PET-MAD-S 1.6 (machine-learned potential) run on KLi in Pm-3m finished: energy of mixing from K and Li in the Im-3m structure = 154.5 meV/atom